DFT results

Bi5Cu2O12 (#12), Va_{O}^× (next to 2 Bi and 2 Cu), 38-atom simulation cell, with respect to the elemental phases
functional: LDA
remark: doubtful: it includes the strain energy of another functional's geometry
formation energy E_f: 0.44 eV

L12 titanium trialuminide, Au_{Al}, 1 out of 24
functional: HSE06
substitution energy: -1.09 eV

Al4Co5Ti (#123)
functional: PBEsol
lattice parameter a: 2.870 Å
length of lattice vector c: 14.04 Å
calculated density: 6.470 g/cc
mean nearest-neighbor separation: 2.459 Å
minimum atomic pair distance r_min: 2.451 Å

Ti2Ni (I4/mcm)
functional: LDA
density of states N(E) averaged over approximately EF ± 0.2 eV: 1.551 states/eV per atom

AlNiPd4P (#123), Zn_{Pd}, 1 out of 16
functional: r²SCAN
density of states N(E) averaged over approximately EF ± 0.4 eV: 0.316 states/eV per atom

ScSrPO (#26), O_{i}^×, 32-atom supercell
functional: r²SCAN
calculated widest band gap in the vicinity of the Fermi level: 1.788 eV
calculated energy separation between the highest filled and lowest empty states: 1.788 eV

Ru3V2Zr (#123)
functional: r²SCAN
lattice parameter a: 2.984 Å
length of lattice vector c: 9.966 Å
calculated density: 9.285 g/cc
mean nearest-neighbor separation: 2.600 Å
minimum atomic pair distance r_min: 2.505 Å

ZnCu2Mg4 (#166), (0001) surface plane, 7.0 Å thick layer
functional: N12
calculated energy band gap: 0.00 eV